sodalite-type Ca4Al6O13, nickel-for-aluminum substitution, 1 in every 12 substituted by HSE06 hybrid DFT → substitutional energy 5.95 eV
Au1 Bi1 Pd2 (Fm-3m, cubic), antimony-for-bismuth substitution, 1 in every 8 substituted by r2SCAN meta-GGA → substitutional energy -0.41 eV
SrSiO3 (Pm-3m), Bi substituting for Si, 1 in 8 by r2SCAN+D3(BJ)-ATM (remark: doubtful: the cell isn't fully relaxed) → substitutional energy 6.77 eV
keatite (SiO2) (P43212, tetragonal), zinc-for-silicon substitution (site 1 of 2), 1 in every 12 substituted by DFT (PBEsol) → substitutional energy 9.10 eV